Simulation summary

formula, symmetry, case, theory, μ(Cd) [Bohr magnetons]
cubic Ni (nickel), "Fm-3m, #225", "Cd impurity on the (111) surface, unreconstructed, with the B step (close-packed, with a triangular microfacet), on the vicinal (332) surface with terraces 11.3 Å wide, one Cd per 7.3 Å of step, with Cd in place of a top-layer Ni atom in the terrace's middle", r2SCAN+rVV10 on rescaled PBEsol geometries, 0.0